{"formula": "α-cristobalite SiO2(101) with 4.9 single silanols per nm²", "case": "etch step (*O)2SiF2 + HF(g) + H2O(g) → (*O)SiF3 + *OH + H2O(g) (HF breaking the Si-O back bond, with H2O as the proton's relay; once the site has reacted with 1 HF), 1.63 nm² cell", "xc": "RPBE//r2SCAN+rVV10", "remark": "r2SCAN+rVV10 missed its lab check on barriers; the saddle may be that of another motion", "barrier height measured from the adsorbed state [eV]": 1.27, "transition state energy with respect to the separated reactants [eV]": 0.57, "reverse barrier from the adsorbed products [eV]": 0.92}